Computed values

Task: estimate the r²SCAN+rVV10 result for the clean Rh(111) surface after uptake of 4.0 Br atoms/nm² (0.75 nm² cell) (remark: r2SCAN+rVV10's magnetism here may be an artefact; this method missed its lab check on level shifts).
Answer: work function 4.84 eV and Δφ vs. the unmodified surface -0.40 eV

Task: estimate the rev-vdW-DF2//r²SCAN+rVV10 result for the clean Mo(211) surface after uptake of 8.3 N atoms/nm² (0.97 nm² cell) (remark: a rebuilt layer, which a real surface needn't reach; r2SCAN+rVV10 missed its lab check on level shifts; r2SCAN+rVV10's magnetism here may be an artefact).
Answer: work function 4.77 eV and Δφ vs. the unmodified surface 0.42 eV

Task: estimate the PBEsol on rescaled r²SCAN geometries result for a free-standing 0.46 nm thick (10-10) film of Al3Ir [P6_3/mmc] (4 atomic layers, both faces Al-terminated) (remark: this method missed its lab check on elements' work functions; partly reconstructed from the ideal cut).
Answer: work function 4.40 eV

Task: estimate the r2SCAN result for a free-standing 3.95 nm thick (110) film of iridium [Fm-3m] (29 atomic layers) (remark: this method missed its lab check on elements' work functions).
Answer: work function 4.92 eV